Computed values

PBEsol run on V2S3 (P-1), Br substituting for S (site 2 of 3), 1 in 18 finished: lattice parameter a = 5.635 Å, cell length b = 5.624 Å, lattice parameter c = 6.615 Å, average distance from the impurity site to the 4 nearest atoms = 2.633 Å, volume change per atom = 2.128 %